Simulation summary

We ran MACE-MPA-0 (machine-learned potential) on N4NbTi3 [Cmmm] and found that its V/N is 9.9 Å³ per atom.